Relaxed structures from a DFT study of the reaction SiH2Cl* → SiHCl* + H* (decomposition of an adsorbed fragment; the group's H moves to a surface Ge atom that is three or more bonds from its site, and its Si atom bonds to a surface Ge atom that is two bonds from its site) at the two atoms of one dimer (Ge-SiH2Cl and Ge-Cl) on otherwise clean Ge(001)-2×1, strained by −1.5% in its plane

They can include metastable forms and reference structures, such as a clean host or a free molecule. Learned potentials proposed many of the starting structures, and made any amorphous part.

A slab (Cl2Ge112H34Si), relaxed in r2SCAN+rVV10 with the first 64 atoms held:
149
Lattice="15.761 0 0 0 15.761 0 0 0 25" pbc="T T F"
H 1.97 0.81 6
H 5.91 0.81 6
H 9.851 0.81 6
H 13.791 0.81 6
H 1.97 3.13 6
H 5.91 3.13 6
H 9.851 3.13 6
H 13.791 3.13 6
H 1.97 4.751 6
H 5.91 4.751 6
H 9.851 4.751 6
H 13.791 4.751 6
H 1.97 7.07 6
H 5.91 7.07 6
H 9.851 7.07 6
H 13.791 7.07 6
H 1.97 8.691 6
H 5.91 8.691 6
H 9.851 8.691 6
H 13.791 8.691 6
H 1.97 11.01 6
H 5.91 11.01 6
H 9.851 11.01 6
H 13.791 11.01 6
H 1.97 12.631 6
H 5.91 12.631 6
H 9.851 12.631 6
H 13.791 12.631 6
H 1.97 14.951 6
H 5.91 14.951 6
H 9.851 14.951 6
H 13.791 14.951 6
Ge 1.97 1.97 7.013
Ge 5.91 1.97 7.013
Ge 9.851 1.97 7.013
Ge 13.791 1.97 7.013
Ge 1.97 5.91 7.013
Ge 5.91 5.91 7.013
Ge 9.851 5.91 7.013
Ge 13.791 5.91 7.013
Ge 1.97 9.851 7.013
Ge 5.91 9.851 7.013
Ge 9.851 9.851 7.013
Ge 13.791 9.851 7.013
Ge 1.97 13.791 7.013
Ge 5.91 13.791 7.013
Ge 9.851 13.791 7.013
Ge 13.791 13.791 7.013
Ge 0 1.97 8.442
Ge 3.94 1.97 8.442
Ge 7.881 1.97 8.442
Ge 11.821 1.97 8.442
Ge 0 5.91 8.442
Ge 3.94 5.91 8.442
Ge 7.881 5.91 8.442
Ge 11.821 5.91 8.442
Ge 0 9.851 8.442
Ge 3.94 9.851 8.442
Ge 7.881 9.851 8.442
Ge 11.821 9.851 8.442
Ge 0 13.791 8.442
Ge 3.94 13.791 8.442
Ge 7.881 13.791 8.442
Ge 11.821 13.791 8.442
Ge 11.86 7.864 9.848
Ge 11.894 11.834 9.848
Ge 7.824 -0.001 9.879
Ge 15.696 0 9.87
Ge 3.997 3.943 9.875
Ge 7.863 3.94 9.87
Ge 11.855 3.946 9.888
Ge 15.733 3.941 9.871
Ge 3.948 7.873 9.857
Ge 7.834 7.877 9.861
Ge 15.71 7.877 9.866
Ge 3.992 11.83 9.858
Ge 7.863 11.826 9.856
Ge 15.757 11.824 9.863
Ge 3.962 15.757 9.877
Ge 11.816 15.756 9.879
Ge 1.941 0.002 11.209
Ge 1.987 3.942 11.209
Ge 9.855 7.837 11.171
Ge 1.948 7.881 11.214
Ge 2.001 11.822 11.214
Ge 9.89 11.859 11.163
Ge 9.847 3.96 11.252
Ge 9.811 15.735 11.254
Ge 13.751 0.004 11.385
Ge 5.943 3.941 11.394
Ge 13.803 3.947 11.396
Ge 5.88 7.868 11.353
Ge 13.775 7.865 11.377
Ge 5.926 11.846 11.358
Ge 13.827 11.828 11.366
Ge 5.893 15.75 11.408
Ge 9.974 9.85 12.444
Ge 1.963 1.972 12.615
Ge 9.841 1.967 12.635
Ge 1.954 5.91 12.621
Ge 2 9.851 12.623
Ge 1.959 13.795 12.619
Ge 9.823 5.933 12.675
Ge 9.78 13.756 12.665
Ge 5.89 9.854 12.77
Ge 13.849 9.853 12.817
Ge 5.904 1.971 12.872
Ge 13.78 1.97 12.867
Ge 5.893 5.924 12.866
Ge 13.763 5.911 12.883
Ge 5.926 13.777 12.899
Ge 13.792 13.788 12.851
Ge 8.056 9.864 13.848
Ge 11.768 9.872 14.085
Ge 0.073 1.84 14.219
Ge 7.953 1.834 14.238
Ge 3.85 2.106 14.221
Ge 11.733 2.119 14.241
Ge 3.846 5.778 14.217
Ge 11.694 5.8 14.237
Ge 0.064 6.054 14.227
Ge 0.103 9.718 14.216
Ge 3.901 9.987 14.223
Ge 3.854 13.657 14.216
Ge 11.722 13.747 14.191
Ge 0.071 13.926 14.227
Ge 7.908 6.012 14.305
Ge 7.957 13.825 14.331
Ge 2.95 -0.001 15.022
Ge 0.972 3.948 15.022
Ge 2.969 7.89 15.02
Ge 0.991 11.824 15.023
Ge 10.781 0.041 15.064
Ge 8.897 3.918 15.098
Ge 11.101 7.905 15.342
Ge 8.565 11.647 15.443
Ge 11.053 11.756 15.439
Ge 8.613 8.113 15.464
Ge 0.571 0.006 15.864
Ge 3.352 3.943 15.864
Ge 11.28 3.959 15.894
Ge 0.586 7.889 15.871
Ge 3.374 11.824 15.863
Ge 8.418 15.748 15.898
H 6.305 9.844 16.789
Si 7.79 9.876 16.936
H 11.655 11.732 16.85
Cl 11.903 8.04 17.378
Cl 8.209 9.884 18.952
